DFT results

r2SCAN meta-GGA gives P at the (11-21)[1-100] symmetric tilt grain boundary in hcp Ru (substituting for Ru on the boundary plane, one solute atom per 0.84 nm²) (remark: this method missed its lab check) a segregation energy from a substitutional site in bulk Ru (negative if bound) of -1.04 eV.